{"compound": "Ta2Si", "space_group": "I4/mcm", "system": "+0.8% uniaxial strain along [110]", "method": "vdW-DF3-opt1", "density of states N(E) averaged over approximately EF ± 0.2 eV [states/eV per atom]": 0.582, "energy relative to the unstrained structure [meV atom⁻¹]": 0.847, "uniaxial stress σ (positive in tension) [GPa]": 2.286}